Calculated properties

Task: estimate the RPA@r2SCAN result for VMo in Cmmm.
Answer: formation energy -0.08 eV/atom

Q: What does SOGGA11 give for ReTiB2 in Amm2?
A: The formation energy is -0.63 eV/atom.